{"formula": "tetragonal Al8Cr4Eu", "sg": "No. 139", "xc": "PBE+U", "lattice constant a [Å]": 9.035, "lattice constant c [Å]": 5.066}
{"formula": "tetragonal ordered WGe0.5Si1.5", "sg": "No. 109", "case": "-1% uniaxial strain along [001]", "xc": "r2SCAN meta-GGA", "lattice constant a [Å]": 4.595, "lattice constant c [Å]": 15.62, "density [g/cm³]": 10.56, "mean distance to the nearest neighbour [Å]": 2.581, "shortest distance from Si to its first shell of neighbours [Å]": 2.546, "longest distance from Si to its first shell of neighbours [Å]": 2.670}